Calculated properties

- BiGaO3 [Pnma], (120) surface: DFT (r2SCAN) surface energy 0.69 J/m2
- Mn3PdF8 [Cmmm], (110) surface: r²SCAN+U surface energy 0.70 J/m2
- RbK2LiGe3Si [Pmn21], (1 0 1) slab: DFT (r2SCAN) (remark: may be polar) surface energy 0.31 J/m2
- Zr3Re3Si2B [P-62m], (10-10) slab: DFT (r2SCAN) surface energy 2.64 J/m2
- germanium nitride [Imma], (1 2 1) slab: DFT (r2SCAN) surface energy 1.79 J/m2
- CsCuTe3 [C2/c], (0 0 1) slab: r²SCAN+rVV10 surface energy 0.27 J/m2
- FeB-type TiSi [Pnma], (210) surface: DFT (r2SCAN) surface energy 1.59 J/m2
- Ca4Y4Mn2Fe3Zr3O24 [Cc], (2 0 -1) slab: DFT (r2SCAN) surface energy 1.33 J/m2